First-principles data

With r2SCAN+rVV10 with HSE06 band edges, we obtain for a film of cubic BaO(100) on tetragonal Sm₂O₂Te(102) (remark: 4f levels left out) a VBO (film relative to the substrate) of -1.65 eV and a CBO (film relative to the substrate) of -0.446 eV. Calculations on a film of NaCl-type KH(100) on tetragonal Pb₂ZrTiO₆(110) [perovskite (100)] with r2SCAN+rVV10 with HSE06 band edges yield a VBO (film relative to the substrate) of -0.0839 eV. Calculations on Fm-3m Rb2PtCl6(110) on Fm-3m Cs2PtCl6(110), fit 2 with r2SCAN+rVV10 with HSE06 band edges yield a VBO (film relative to the substrate) of 0.0690 eV and a CBO (film relative to the substrate) of -0.0704 eV. With r2SCAN+rVV10 with HSE06 band edges, we obtain for a film of cubic CdF₂(110) on cubic BaTe(100) a VBO (film relative to the substrate) of -4.36 eV and a CBO (film relative to the substrate) of -1.18 eV. Calculations on P-3m1 PtS2(0001) on P63mc CdS(10-10) with r2SCAN+rVV10 with HSE06 band edges yield a VBO (film relative to the substrate) of 0.524 eV and a CBO (film relative to the substrate) of -0.467 eV. Calculations on a film of cubic PbF₂(110) on tetragonal Cu₂HgSiTe₄(001) with r2SCAN+rVV10 with HSE06 band edges yield a VBO (film relative to the substrate) of -3.16 eV and a CBO (film relative to the substrate) of 1.57 eV. Calculations on a film of B1 LiF(100) on NaCl-type KI(110) with r2SCAN+rVV10 with HSE06 band edges yield a VBO (film relative to the substrate) of -3.43 eV and a CBO (film relative to the substrate) of 3.71 eV. Calculations on a film of tetragonal AgYTe₂(100) on tetragonal Ba₂CaWO₆(112) with r2SCAN+rVV10 with HSE06 band edges yield a VBO (film relative to the substrate) of 3.41 eV and a CBO (film relative to the substrate) of 0.606 eV.